Calculated properties

With PBEsol + SOC, we obtain for HgPt5P in #123 a high-energy cut-off of the phonon spectrum of 42 meV. With PBEsol + SOC, we obtain for SrPt3Al2 in P6/mmm a high-energy cut-off of the phonon spectrum of 51 meV. With DFT (r2SCAN), we obtain for Ni4HoB in #191 a high-energy cut-off of the phonon spectrum of 80 meV. Calculations on α-tungsten diphosphide with PBEsol + SOC yield a high-energy cut-off of the phonon spectrum of 61 meV. With PBEsol on HSE06 bands + SOC, we obtain for negative charge carriers (e⁻) in 1T-platinum(IV) sulfide in #164 (remark: The power factor isn't converged with the carriers' mesh of wavevectors) a high-energy cut-off of the phonon spectrum of 44 meV. With DFT (r2SCAN), we obtain for Heusler Ni2ZrGa in Fm-3m a high-energy cut-off of the phonon spectrum of 28 meV. With PBEsol + SOC, we obtain for Ca2Pt2Ga in C2/c a high-energy cut-off of the phonon spectrum of 30 meV. Calculations on negative charge carriers (e⁻) in ordered Ga0.875Al0.125As in #216 with PBEsol on HSE06 bands yield a high-energy cut-off of the phonon spectrum of 45 meV. With DFT (r2SCAN), we obtain for NbGe2 in P6222 a high-energy cut-off of the phonon spectrum of 34 meV. With DFT (r2SCAN), we obtain for GaHf4Ge in #97 a high-energy cut-off of the phonon spectrum of 30 meV. With PBEsol + SOC, we obtain for ZrSiTe in P4/nmm a high-energy cut-off of the phonon spectrum of 42 meV. Calculations on BiZrMg in #129 with DFT (r2SCAN) yield a high-energy cut-off of the phonon spectrum of 31 meV.